Calculated properties

formula, symmetry, theory, calculated minimum direct energy gap [eV]
As3 Cs2 K1 Zn3, No. 193, r²SCAN, 0.74